DFT results

r²SCAN gives Si-site W at the (110) twin boundary in NiSi (MnP structure type) (replacing the most tightly squeezed silicon atom, one solute atom for every 0.68 nm²) (remark: not checked against measurements) a solute segregation energy, referenced to a substitutional site in bulk NiSi (negative values favour segregation) of -1.41 eV.